Within r2SCAN+rVV10, the reaction O-H* + SiMeCl3 → O-SiMeCl2* + HCl (first ligand exchange) on α-cristobalite SiO2(101) with 4.9 single silanols per nm² (1.63 nm² cell) (remark: this method missed its lab check on barriers) is found to have a ΔE‡ relative to the adsorbed reactants of 0.83 eV, a ΔETS (vs. separated reactants) of 0.33 eV, a reverse activation barrier Ea,r with respect to the adsorbed products of 1.25 eV and an overall energy barrier including desorption (largest rise from any state to a subsequent one) of 0.83 eV.
the ionizing collision of an electron with a free SiHCl3 molecule producing SiCl3 + H⁺ + 2e was studied in PBE0-D3(BJ)//ωB97X-D3(BJ) (remark: not checked against measurements), where its 0 K thermochemical limit for the reaction equals 17.32 eV.
Interstitial N paired with interstitial O in cubic Al (space group Fm-3m) (108-site supercell, 2.44 Å apart, sharing 2 host neighbours, N beside 4 Al, O beside 4 Al) was studied in PBEsol on rescaled r2SCAN geometries (remark: not checked against measurements; takes r2SCAN's k-mesh correction, which is too large for this functional; the interaction reaches far, so further shells and periodic images may matter), where its binding energy (positive for attraction) equals -0.102 eV.
Within LAK on r2SCAN geometries, a Zn atom (bonded to 4 O; to 5 O without the defect; 2.57 Å from the defect) at an O vacancy (charge 0; the missing O was bonded to 2 In and 2 Zn; nearest metals Zn at 1.7 Å, In at 1.9 Å, In at 2.1 Å, Zn at 2.6 Å and Zn at 3.2 Å) in amorphous InGaZnO4 quenched at 270 K/ps (remark: such values missed their lab check; a learned potential made the glass) is found to have a ⁶⁷Zn quadrupolar coupling constant C_Q of -15.7 MHz.
An iron dopant on an indium site in bixbyite In2O3 (charge 0, spin 5/2, on the In site with 6 O at a mean 2.19 Å, about C2 symmetry, nucleus: In with 6 O at 2.13 to 2.24 Å, 3.82 Å from the atom with the most spin, mean of 2 alike) was studied in PBEsol on HSE06 geometries, where its NQCC of ¹¹⁵In equals 143 MHz and its spin density integrated over the atom's Voronoi cell equals 0.005 electrons.
An In atom (neighbours O at 2.06, 2.15, 2.18 and 2.32 Å; H at 1.81 Å; nearest metal Zn at 3.10 Å; 1.81 Å from the defect) at an O vacancy holding one H (charge -1; as H on metal; the missing O was bonded to 3 In; nearest metals In at 1.9 Å, In at 2.2 Å, In at 2.4 Å, In at 2.5 Å and Ga at 3.6 Å) in a-In–Ga–Zn–O with cation ratio In:Ga:Zn = 5:1:6 was studied in r²SCAN (remark: such values missed their lab check, which had only other elements; a learned potential made the glass; it may ionize in a larger cell; metals trap two of the electrons, and in HSE06 such forms are almost never as stable as charge +1; includes a lasting rearrangement of the glass), where its ¹¹⁵In C_Q equals -188 MHz and its ηQ equals 0.89.
the reaction H2O* + Cl* → HCl* + OH* on Al-terminated γ-TiAl(110) was studied in harmonic transition-state theory on RPBE//rev-vdW-DF2 (remark: a lower minimum lies just before the saddle), where its common logarithm of the rate constant of the forward reaction in s⁻¹ per site, at 200 °C and unit coverages equals 6.3, its common logarithm of the rate constant of the forward reaction in s⁻¹ per site, at 300 °C and unit coverages equals 7.2 and its common logarithm of the rate constant of the forward reaction in s⁻¹ per site, at 400 °C and unit coverages equals 7.8.
NH3 adsorbed on GaAs(100)-(2×2), ending in As-S pairs (coverage 0.78 per nm², intact) was studied in r2SCAN+rVV10, where its shortest interfacial N-As bond, adsorbate N to substrate As equals 2.35 Å, its d_min(H···S) for N-H···S hydrogen bonds donated by the adsorbate equals 2.58 Å and its largest change in N–H bond distance upon adsorption equals 0.003 Å.
Within scalar-relativistic r2SCAN, a two-atom system of uncharged Xe and Cs in free space (lowest electronic state found, spin-unrestricted) is found to have a ⟨S²⟩(R = 2.4 Å) of 0.75, a ⟨S²⟩(R = 2.6 Å) of 0.75, a ⟨S²⟩(R = 2.8 Å) of 0.75, a ⟨S²⟩(R = 3 Å) of 0.75, a ⟨S²⟩(R = 3.25 Å) of 0.75 and a ⟨S²⟩(R = 3.5 Å) of 0.75.
Within ωB97M-V//r2SCAN+rVV10, the reaction H(g) + H* → H2(g) (abstraction by a radical) at a surface Si atom on H-terminated Si(001)-(2×1) with one subsurface C atom directly below the reaction site (2.36 nm² cell) (remark: not checked against measurements) is found to have an adsorption energy before reaction (negative if bound) of 0.07 eV, an E(separated products) − E(separated reactants) of -0.89 eV, a reaction energy to the adsorbed product state, referenced to the separated reactants, before desorption of -0.94 eV and a desorption energy of the gaseous product of 0.05 eV.
Within HSE06 on r2SCAN geometries, an O atom (bonded to 3 Ga at 1.78 to 1.93 Å) in Ga2O3 in the amorphous state (defect-free, quenched sample 2) (remark: such values missed their lab check; a learned potential made the glass) is found to have a NQCC C_Q for ¹⁷O of 5.46 MHz.
TiO2 (anatase) ((101) film at 0% biaxial strain, space group I41/amd, the ideal anatase cell's axes, single domain at 0 K and fixed strain) was studied in DFT-LDA (remark: the same calculation in r2SCAN+rVV10 missed its lab check), where its out-of-plane differential permittivity averaged over fields from −1 to +1 MV/cm equals 49.6, its out-of-plane polarization change ΔP⊥ under an applied field of 1 MV/cm equals 4.30 μC cm⁻² and its stored energy density at an out-of-plane field of 1 MV/cm equals 2.14 J/cm³.
the gas-phase dissociative ionization e⁻ + PH2(NMe2) → PH2⁺ + NMe2 + 2 e⁻ was studied in CCSD(T)//ωB97X-D3(BJ) (remark: not checked against measurements), where its 0 K thermochemical limit for the reaction equals 12.59 eV.
A zirconium dopant on a gallium site in wurtzite GaN (with the pure elements as reservoirs) was studied in r2SCAN with HSE06 band edges (remark: not checked against measurements), where its defect formation enthalpy with the Fermi energy at midgap equals -1.89 eV and its equilibrium charge state for a mid-gap Fermi level equals 1 e.
A surface Si atom (bonded to H and 3 Si; 0.3 Å below the adsorbate-free surface's top heavy atom) beside reacted CF3COOH (split into C2F3O2 (on Si) and H (on Si)) on adsorbate-free Si(100) with buckled Si-Si dimers in a p(2×2) arrangement (coverage 0.85 per nm²) was studied in r2SCAN ΔSCF on r2SCAN+rVV10 geometries (remark: other products may be lower), where its Si 2p3/2 core ionization energy (relative to the vacuum level of the surface with no adsorbate, calibrated using one experimental peak) equals 104.34 eV, its Si 2p3/2 binding energy shift relative to the substrate peak equals 0.09 eV, its Si 2p3/2 core-level shift excluding final-state screening, relative to the same line of the substrate equals -0.17 eV and its final-state relaxation term in BE(Si 2p3/2) − BE(substrate Si 2p3/2) equals 0.26 eV.
The ligand transfer F* + SiBr4 → Br* + SiFBr3, which hands Br to a top Hf atom (originally bonded to 5 F and 1 O) on amorphous HfO2 with 6.7 F/nm² (1.19 nm² cell) was studied in RPBE//r2SCAN+rVV10 (remark: r2SCAN+rVV10 missed its lab check on barriers; a higher saddle may lie on the way; one patch of a glass that a learned potential made; the barrier may be largely the molecule's release from another site; the surface is metastable, as it has a lower form), where its reaction barrier with respect to the adsorbed reactant equals 0.76 eV, its ΔETS (relative to the separated reactants) equals 1.13 eV, its reverse barrier height referenced to the adsorbed products equals 0.89 eV and its overall barrier including desorption (largest rise from any state to a later one) equals 1.13 eV.
Within r2SCAN+rVV10, an unsupported (010) nanosheet comprising 6 cationic layers of orthorhombic Pca21-Hf0.5Zr0.5O2 (polar axis c, Hf and Zr in alternate planes, with 1 × (O replaced by 2 Cl) on each face per 27 Å² cell) (remark: the same calculation in HSE06 missed its lab check; the k-mesh can miss a band edge) is found to have an ionisation potential from the bulk valence band maximum averaged over the two faces of 8.89 eV.
Within RPBE//rev-vdW-DF2, the H-transfer step from adsorbed CH3 to the Mo(321) surface, CH3* → CH2* + H* (remark: not checked against measurements) is found to have a reaction energy with each species adsorbed separately of 0.04 eV.
Within HSE, interstitial O in non-crystalline In-Ga oxide of metal ratio In:Ga = 1:2 (at a site where it rests at charge 0 as a peroxide ion, with O bonded to Ga at 1.95 Å, In at 2.18 Å, and O bonded to In at 2.14 Å, In at 2.15 Å) (remark: a learned potential made the glass; not checked against measurements, and a related check on crystals missed; a single hole may be bound too weakly; one site in one model; includes a lasting rearrangement of the glass) is found to have an E_CBM - E(0/−) of 0.29 eV, an E_CBM - E(−/2−) of 1.64 eV, an E(0/−) - E_VBM of 2.76 eV and an E(−/2−) - E_VBM of 1.41 eV.
Within r2SCAN on HSE06 geometries, a boron dopant on a silicon site in orthorhombic Si2N2O (space group Cmc21) (charge 0, spin 1/2, about C1 symmetry, nucleus: O with 2 Si at 1.62 to 1.64 Å, 2.77 Å from the atom with the most spin) is found to have a quadrupolar coupling constant χ of oxygen-17 of -5.26 MHz and a spin density integrated over the atom's Voronoi cell of 0.023 electrons.
Within HSE06 on r2SCAN+rVV10 geometries, Mo-substituted orthorhombic Pca2_1 Hf0.5Zr0.5O2 (Mo on 12.5% of cation sites) compensated by vacancies on 6.25% of cation sites (stress-free, one quasi-random Zr14Hf12Mo4O64 cell, uniform polarization reversal through the tetragonal structure) (remark: not checked against measurements; the tetragonal structure is distorted) is found to have a ferroelectric switching barrier of 78.4 meV per formula unit.
hydrogen on oxygen's site in a stack of monoclinic HfO2(010) sandwiched between TiN(001) electrodes (9.9 Å from the electrode's outer plane at interface 1, in the monoclinic HfO2, at a site bonded to 3 Hf, 9.4×10¹³ per cm²) was studied in r²SCAN (remark: one site in one model; not checked against measurements), where its defect formation energy at the electrode Fermi level, referenced to H2 and O2 molecules equals 5.85 eV.
Within PW6B95-D3(BJ)//ωB97X-D3(BJ), the reactant complex of the gas-phase oxidative addition Ir(Me-amd)(CO) + HCl → IrH(Me-amd)Cl(CO) (singlet; Me-amd: N,N'-dimethylacetamidinate) (remark: not checked against measurements) is found to have a H − H(separated reactants) at 298 K of -81.4 kJ mol⁻¹.
The removal of one surface atom as AlCl3(g) on (0001)-oriented AlN with NH2 (θ = 0.75) and NH3 (θ = 0.25) on separate top Al atoms, after Cl-for-NH2 substitution at an areal density of 6.0 × 10¹⁴ cm⁻² (1.00 nm² cell) was studied in RPBE//r2SCAN+rVV10 (remark: not checked against measurements; a rebuilt layer, which a real surface needn't reach; an upper bound; the polar slab has an unscreened field), where its energy cost of removal at the easiest site found, with any ligands abstracted from the surface equals 2.89 eV.